First-principles data

* Na2Li2HfO4 (C2/m): vdW-DF2 mean electron mass 0.57 electron masses
* CoFCl (P2_1/m): HSE (remark: doubtful) mean electron mass 8.01 electron masses
* Mo2SeTe3 (Cm), two-dimensional structure, number of layers: 2: HISS mean electron mass 0.58 electron masses
* Cs2NiCl5 (I4mm): GGA-PBEsol mean electron mass 1.88 electron masses
* K2TeBr4 (I4/mmm): TM mean electron mass 0.55 electron masses
* B4P2AsSb (R3m): GGA-PBEsol (remark: doubtful: the gap is so narrow that the bands may be inverted) mean electron mass 0.32 electron masses
* Na2LiNb3Rh3In3 (Imm2): GGA-PBEsol (remark: doubtful) mean electron mass 0.21 electron masses
* Rb2PdBr4Cl2 (I4/mmm): GGA-PBEsol mean electron mass 0.47 electron masses
* In4GaScN6 (Pmm2): GGA-PBEsol mean electron mass 0.12 electron masses
* As2OS2 (C2/m): SOGGA mean electron mass 0.47 electron masses
* Mg2Zn2Se3Te (Cm): DFT-LDA mean electron mass 0.13 electron masses
* Ge2PtSe2Te2 (C2/m): r²SCAN+rVV10 (remark: doubtful: the gap is so narrow that the bands may be inverted) mean electron mass 0.12 electron masses
* AlAsS4 (I-4): MVS mean electron mass 0.80 electron masses
* AlIn5Sb6 (P31m): mBJ mean electron mass 0.04 electron masses
* Ti3Sn5O16 (C2): r²SCAN (remark: doubtful) mean electron mass 0.87 electron masses
* InGaSSe2 (R3m): rev-vdW-DF2 mean electron mass 0.10 electron masses